{"compound": "baddeleyite-type HfO2", "system": "titanium at the hafnium position adjacent to a nitrogen interstitial defect (Ti_Hf–N_i), μ_tot(q = -1) = 0 μB, μ_tot(q = -2) = 1 μB, q = -2 in a metastable atomic configuration", "method": "r2SCAN", "remark": "one charge is never the lowest (negative U); one vibration describes it poorly; the host also self-traps holes; such barriers missed their lab check, and real ones can be far lower", "Marcus barrier height for hole trapping at the defect with charge -2 [eV]": 2.07}